Calculated properties

r2SCAN molecular dynamics gives the recoil ejection of AlF from the surface of α-phase Al₂O₃(0001), bare before modification, O replaced by 2 F, 5.1 per nm² (7.644 eV recoil of AlF as a whole along the outward surface normal, with 2 Al-O and 2 Al-F bonds to the surface and Al 1.15 Å below the highest atom, 1.37 nm² cell, 0 K, single trajectory) (remark: may be off, as the trajectory didn't conserve energy well) a potential energy gained by the system at time 9.29 fs of 1.39 eV, a potential energy gained by the system at time 21.17 fs of 3.28 eV, a potential energy gained by the system at time 35.74 fs of 4.52 eV, a potential energy gained by the system at time 63.8 fs of 5.39 eV, a potential energy gained by the system at time 102.75 fs of 5.96 eV and a potential energy gained by the system at time 141.75 fs of 5.82 eV. r2SCAN on r2SCAN+rVV10 geometries gives an O atom (bonded to C and Si, and to Ti of the surface; O-C 1.42 Å, O-Si 1.71 Å, O-surface Ti 2.27 Å) of intact adsorbed Si(nPr)(OMe)3 on pristine TiN(100) (coverage = 0.56/nm2) (remark: the hole is probably overscreened in this small cell) a q_Bader(O) with the core hole (hole charge included) of -0.82 e and an adsorbate Bader electron gain in the core-hole state (overstates charge transfer) of 0.38. ωB97X-D3(BJ) predicts that the gas-phase silylation MnCp2 + SiH4 → Mn(SiH3)Cp + CpH (remark: a ground state's spin is unsure) has an activation entropy at 298 K and 1 bar (from separated reactants, sextet path) of -124.0 J/(mol K) and a zero-point contribution to the activation enthalpy (from separated reactants, sextet path) of -4.1 kJ/mol. G0W0@ωB97X-D3(BJ)//ωB97X-D3(BJ) predicts that gaseous Se(NH2)(NEt2) (name: amido(diethylamido)selenium) (remark: not checked against measurements) has an IE of occupied level 16, numbered from the top with degenerate levels merged of 20.3 eV, an IE of occupied level 17, numbered from the top with degenerate levels merged of 21.6 eV, an IE of occupied level 18, numbered from the top with degenerate levels merged of 23.2 eV, an IE of occupied level 19, numbered from the top with degenerate levels merged of 24.5 eV, an IE of occupied level 20, numbered from the top with degenerate levels merged of 27.0 eV and an IE of occupied level 21, numbered from the top with degenerate levels merged of 28.2 eV. GGA-PBEsol gives Cu self-diffusion along the coincidence interface of Cu(111) with Ta-terminated trigonal Ta2N(0001) (matched at 13:9 surface cells, rotated by 13.9°, Ta2N strained by -1.2% and -1.2%) (remark: the same calculation in r2SCAN missed its lab check; an idealized interface) a vacancy formation energy of Cu of 0.28 eV and a self-interstitial formation energy E_f^SIA of Cu of 2.46 eV. HSE06 ΔSCF gives a Si atom (bonded to 4 Si at 2.31 to 2.35 Å; 4.0 Å from the defect's centre; 4.2 Å into the Si from the interface) at a Si vacancy (charge -1; spin moment 1 μB; 0.9 Å into the Si from the interface) in a stack of SiO₂-on-silicon system with (111) substrate orientation (remark: atoms' shifts narrowly missed their lab check; one small model of the interface; the mean of any spin-split line; the carrier is trapped on other atoms nearby; the frozen core made Si's shifts 12% too large in test molecules; not converged with the cell's size) a XPS binding-energy shift of Si 2p from the same atom's defect-free value of -0.54 eV. HSE06 on r2SCAN geometries predicts that an In atom (bonded to 5 O; 2.77 Å from the defect) at interstitial H (charge +1; as a hydroxyl; nearest metals In at 2.5 Å, In at 2.7 Å, In at 2.8 Å, Zn at 2.9 Å and Zn at 3.1 Å) in amorphous In-Ga-Zn oxide (In:Ga:Zn = 2:1:3) (remark: such values missed their lab check, which had only other elements; a learned potential made the glass) has a ¹¹⁵In C_Q of 253 MHz. G0W0@ωB97X-D3(BJ)//ωB97X-D3(BJ) predicts that gaseous Te(iPr)Cl (name: chloro(isopropyl)tellurium) (remark: not checked against measurements) has an IE of occupied level 14, numbered from the top with degenerate levels merged of 25.4 eV. RPBE on rescaled r2SCAN geometries gives a freestanding [100]-oriented nanowire, 0.6 nm in diameter, of CoSi₂ (Fm3̄m, #225) (longitudinal transport at 300 K, one 12-atom Co₄Si₈ unit per period) (remark: not checked against measurements; partly reconstructed from the ideal cut) a ballistic conductance Gb with EF shifted by +0.1 eV of 0.810 G₀. HSE06 on r2SCAN geometries predicts that a Ga atom (neighbours O at 1.83, 1.87, 1.90 and 1.99 Å; nearest metal Ga at 2.92 Å; 2.13 Å from the defect) at an O vacancy (charge +1; the missing O was bonded to 3 Ga; nearest metals Ga at 1.9 Å, Ga at 2.1 Å, Ga at 2.9 Å, Ga at 3.0 Å and Zn at 3.5 Å) in a-Ga-Zn-O (cation ratio Ga:Zn = 5:1) (remark: a learned potential made the glass; this form is never the stable one in HSE06) has an integrated s spin density within the atom's PAW sphere of 0.013 electrons, a p spin population ρp inside the atom's PAW sphere of 0.021 electrons and a local d spin magnetization in the PAW sphere of 0.009 electrons. r²SCAN predicts that an O atom (bonded to 1 In, 1 Ga and 1 Zn; 3.58 Å from the defect) at an O vacancy holding two H (charge +2; as one H on metal and a hydroxyl; the missing O was bonded to 1 In and 2 Ga; nearest metals Ga at 1.8 Å, In at 2.2 Å, Ga at 2.5 Å, Ga at 3.4 Å and Ga at 3.8 Å) in amorphous In-Ga-Zn oxide (In:Ga:Zn = 2:3:1) (remark: not checked against measurements; a learned potential made the glass; without the cell's charged background, about 0.2 eV higher per unit of positive charge; with the core hole its sign may differ) has an initial-state O 1s core-level shift (CLS) from the mean O binding energy in the defect-free film of -0.25 eV and an initial-state O 1s core-level binding energy shift relative to the same atom in the defect-free structure of 0.06 eV. optB88-vdW//rev-vdW-DF2 gives the reaction SiH3N(CH3)2* → N(CH3)2* + SiH3* on Ni-terminated δ-Ni2Si(100) (axes b < a < c) precovered with 5.7 CO per nm² (surface cell area 1.05 nm²) (remark: the same calculation in rev-vdW-DF2 missed its lab check on clean surfaces' barriers; the layer rearranges into a higher form than its reference, and a lower one may exist; an adsorbed state may be short-lived; it may split as it lands; only an estimate, as no saddle converged) an energy barrier for the surface reaction from the adsorbed initial state of 0.86 eV. harmonic transition-state theory on optB88-vdW//rev-vdW-DF2 gives Cl atom transfer from adsorbed AlCl₂ to the Al-terminated NiAl(100) surface, leaving AlCl* (remark: the same calculation in rev-vdW-DF2 missed its lab check on barriers) a log10(kf/s⁻¹) at 200 °C of 11.7, a log10(kf/s⁻¹) at 300 °C of 11.9, a log10(kf/s⁻¹) at 400 °C of 12.1 and a log10 of the reverse rate coefficient in s⁻¹ per surface site at 300 °C, for unit coverages of the reacting species of 6.9. rev-vdW-DF2 gives dissociation of adsorbed Mo(OH)Cl₄ into adsorbed MoCl₄ and OH on the (110) surface of tetragonal MoSi₂, Mo/Si-terminated (remark: this method puts whole depositions too far uphill) a reaction energy with each species adsorbed separately of -0.35 eV. HSE06-D3(BJ)//r2SCAN+rVV10 predicts that the etch step (*Ge)2(*GeBr)GeBr + H(g) → (*Ge)(*GeBr)GeHBr + *Ge• (H• breaking the Ge-Ge back bond) on dimerized Ge(100)-(2×1) with one terminal Ge-Br bond per dimer atom (1.28 nm² surface cell) (remark: its k-points omit Γ, so the gap may be too wide) has a calculated initial thin-slab band gap including surface states of 1.64 eV, a position of the slab's highest filled level prior to reaction, with the vacuum level set to zero of -6.30 eV, a position of the slab's lowest empty level prior to reaction, with the vacuum level set to zero of -4.66 eV and a calculated Eg of the thin slab with adsorbed products, surface states included of 0.73 eV. r²SCAN predicts that Sb at the Σ17 (530)[001] symmetric tilt grain boundary in bcc Mo (one solute atom per 0.87 nm²) (remark: not checked against measurements) has an energy change on moving the solute from a substitutional site in bulk Mo to its most stable site on either fracture surface of -3.56 eV. HSE06 ΔSCF on r2SCAN+rVV10 geometries gives a Ni atom (in C10H10Ni; bonded to 8 C) of reacted NiCp2 (inserted into a surface Si-Si bond) on Si(100)-(2×1) with every dimer capped by one OH and one H, the OH groups aligned on one side of the row (coverage = 0.85/nm2) (remark: its lab check passed, but had no case like this; the surface is metastable, as it has a lower form; its calibration, in a metal, may not carry over; other products may be lower; less sure for a transition metal in a compound) a binding energy Eb of the nickel 2p3/2 level with respect to the vacuum level of the surface without adsorbates (calibrated to one measured line) of 858.62 eV. LAK on r2SCAN geometries gives an O atom (bonded to 1 In, 1 Ga and 1 Zn at 1.85 to 2.25 Å) in a-In–Ga–Zn–O with cation ratio In:Ga:Zn = 3:1:1 (defect-free quenched configuration #7) (remark: such values missed their lab check; a learned potential made the glass) a ¹⁷O QCC (C_Q) of 1.88 MHz. GGA-PBEsol gives the band of the rock of CH3 bonded to N (mixed with the antisymmetric N-C stretch of CH3 bonded to N; the 2nd highest in wavenumber of 3 such; one mode per cell) at the reacting site before the step O-Hf(C5H5)(NMe2)(OH)* + H2O → O-Hf(C5H5)(OH)2* + HNMe2 (earlier: HfCp(NMe2)3 binds at O-H and loses NMe2 as HNMe2, then H2O replaces the grafted group's NMe2 with OH, releasing HNMe2) on hydroxylated α-cristobalite SiO₂(101) (single silanols, 4.9 OH/nm²) (cell area 1.6 nm²) (remark: not checked against measurements) an IR band intensity per simulation cell (electric field along the surface normal) of 1.4 km/mol. GGA-PBEsol predicts that a single Bi adatom on Zr(0001) has a nearest-neighbour distance to Zr at the saddle point for the most facile hop of 2.95 Å, a vertical distance above the clean surface's outermost atom at the saddle of the minimum-barrier hop of 2.33 Å and a magnitude of the adatom's Hirshfeld magnetic moment (spin only) at the easiest hop's transition state of 0.00 μ_B. r2SCAN+rVV10 gives α-PbO₂-type TiO₂ with 1 Zn and 2 Ta both substituting for Ti per 16 formula units (relaxed to zero stress, lowest-energy configuration sampled) (remark: this method missed its lab check; the rutile cell can't hold a distortion that may lower it; these methods wrongly put other TiO2 phases below rutile; the α-PbO2-type cell's phonons weren't tested) an energy relative to rutile of -27.0 meV per formula unit. r2SCAN molecular dynamics predicts that the recoil ejection of Ge from the surface of clean Si₀.₅Ge₀.₅(100)-p(2×2) surface with buckled dimers (Ge kicked along the outward surface normal, bonded to the surface by 3 Ge-Ge and 1 Ge-Si bonds, 1.50 Å beneath the topmost atom, 1.22 nm² supercell, T = 0 K) (remark: not checked against measurements) has an estimated outward kinetic energy Ek retained by the germanium atom after ejection by a recoil of 9.73 eV of 0.59 eV. r2SCAN on HSE06 geometries predicts that an oxygen–magnesium defect pair (O_P–Mg_Ga) in 3C-GaP (charge -1, spin 1/2, about Cs symmetry, nucleus: P with 4 Ga at 2.35 to 2.37 Å, 2.36 Å from the atom with the most spin, mean of 2 alike) (remark: the isotropic part lacks core polarization) has an isotropic ³¹P hyperfine coupling constant of 128 MHz and a ³¹P dipolar HFC A_dip (A∥ = A_iso + 2A_dip) of 16.8 MHz. r²SCAN predicts that GaP (F-43m) with Sn on 6.25% of the Ga sites (1.5×10²¹ cm⁻³) (periodic array of neutral dopants, at the undoped r2SCAN lattice, no spin-orbit coupling) (remark: not checked against measurements; the sampled k-points may miss some valleys) has an εF − εc of 0.294 eV. rev-vdW-DF2 predicts that the reaction HCHO* → CH₂* + O* on Ru(0001) precovered with 0.6 p-cymene per nm² (1.59 nm² cell, cymene: p-cymene) (remark: this method missed its lab check on clean surfaces' barriers) has an energy barrier for the surface reaction from the adsorbed initial state of 0.94 eV and an ETS − E(separately adsorbed products) of 2.05 eV. LAK on r2SCAN geometries predicts that a Ga atom (bonded to 6 O; 3.90 Å from the defect) at interstitial H (charge -1; as H on metal; nearest metals Ga at 1.5 Å, Ga at 2.6 Å, Ga at 2.6 Å, Ga at 2.7 Å and Ga at 3.4 Å) in a-Ga₂O₃ (remark: such values missed their lab check; a learned potential made the glass; usually not the lowest form at this charge) has a ⁷¹Ga C_Q of 9.2 MHz. transition-state theory on rev-vdW-DF2//r2SCAN+rVV10 predicts that the reaction N-H* + Ta(NtBu)(NEtMe)3 → N-Ta(NtBu)(NEtMe)2* + HNEtMe (first ligand exchange) on θ-TaN(0001), with a full layer of NH in the places of the next N (0.89 nm² cell) (remark: r2SCAN+rVV10 missed its lab check on barriers; a higher saddle may lie on the way; crowded by its periodic images; its electronic state is in doubt) has a log10[k(100 °C)/s⁻¹], starting from the adsorbed state of -2.8, a log10[k(200 °C)/s⁻¹], starting from the adsorbed state of 0.6, a log10[k(300 °C)/s⁻¹], starting from the adsorbed state of 2.8 and a log10[k(400 °C)/s⁻¹], starting from the adsorbed state of 4.3. rev-vdW-DF2 predicts that Ir(acac)(CO)₂(a) → Ir(acac)(CO)(a) + CO(a) over Ir(111) carrying a preadsorbed B layer of 23.0 per nm² (1.61 nm² cell, acac: acetylacetonate) (remark: the layer has a lower arrangement that the search missed; the barrier may be far too high, as the path may not begin at the reactant's lowest pose; the surface itself rearranges; the search may have missed a lower arrangement of the layer) has a transition-state Ir–C bond length for the bond being broken of 2.55 Å, a magnitude of the TS imaginary frequency with the slab atoms held fixed of 86 cm-1, a net Bader charge of the adsorbate at the transition state of -0.93 e and a ZPE difference between transition state and initial state of -0.06 eV. r2SCAN ΔSCF on r2SCAN+rVV10 geometries gives an F atom (bonded to S, and to Hf of the surface) of intact adsorbed SF6 on clean m-HfO₂(001) (coverage = 0.95/nm2) (remark: not checked against measurements; the surface is metastable, as it has a lower form) a F 1s core-electron binding energy shift (ΔCEBE) relative to F bound to S in an isolated SF₆ molecule of -0.55 eV, a F 1s binding-energy shift excluding final-state relaxation, relative to F bound to S in gaseous SF₆ of 1.26 eV and an electronic relaxation part of the fluorine 1s XPS shift, referenced to F attached to S in SF₆ vapour of -1.81 eV. LAK predicts that Cl_O in a stack of (010)-oriented m-HfO₂ between (001)-oriented TiN electrodes with an O excess of 3.7 nm⁻² (in the m-HfO₂ dielectric, 10.2 Å from the terminating plane of the electrode at interface 1, first shell of 3 Hf, density per area 9.4×10¹³ cm⁻²) (remark: one site in one model) has a charge state at the electrode Fermi level of 1 e, a ΔN_Bader of the electrode due to the defect (positive for electrons gained) of 0.63 and a Bader charge of the Cl atom of -0.71 e. HSE06 on r2SCAN geometries predicts that an In atom (bonded to 5 O; 2.57 Å from the defect) at interstitial H (charge +1; as a hydroxyl; nearest metals In at 2.5 Å, In at 2.6 Å, Zn at 2.7 Å, In at 2.8 Å and Zn at 2.9 Å) in amorphous In-Zn oxide (In:Zn = 2:1) (remark: such values missed their lab check, which had only other elements; a learned potential made the glass) has a ¹¹⁵In C_Q of 170 MHz. HSE06 on r2SCAN+rVV10 geometries predicts that polar o-Hf₀.₅Zr₀.₅O₂ co-doped on the cation sublattice with Sr (6.25%) and Nb (12.5%) (0 GPa, one Hf₁₃Zr₁₃Nb₄Sr₂O₆₄ quasirandom supercell, spatially uniform +P to −P switching, cross-plane oxygen motion through Pbcm) (remark: not checked against measurements) has an energy barrier for polarization reversal of 149.7 meV per formula unit.